Sr3CaS3O (Amm2) by MACE-MPA-0+D3(BJ) (machine-learned potential) -> E_form -2.38 eV per atom
Ga4Al2NSb5 (P3m1) by r2SCAN meta-GGA (remark: without LO-TO splitting) -> highest phonon wavenumber at q = 0 (without LO–TO splitting) 590 cm^-1
In4N2PAs (Pmm2) by HISS -> volume per atom 20.2 Å³/atom
TaAuZn4 (P6/mmm) by rMS-RPBEl -> average DOS within approximately ±0.2 eV of the Fermi level 0.395 states/eV per atom